| Formula | Symmetry | Case | Method | Result |
|---|---|---|---|---|
| A15 Mo3Ge | - | Zr dopant on a Mo site, 1 of 24 replaced | r²SCAN+SOC | density of states N(E) averaged over approximately E_F ± 0.4 eV 0.472 states/eV per atom |
| intermetallic AgCu5(010) | Amm2 | thickness t = 7.9 Å | HSE06 | workfunction 4.24 eV |